Computed values

c-Si, Ga–Mn defect pair (Ga_Si–Mn_i), most stable geometry for each charge state by DD-r²SCAN → lowest principal value of the force dipole tensor at defect charge q = 0 (positive when it dilates the crystal) 4.3 eV, median of the three elastic dipole tensor eigenvalues for the defect with charge 0 (positive when the crystal tends to expand) 5.6 eV, largest principal value of the elastic dipole tensor in charge state 0 (positive for lattice expansion) 5.7 eV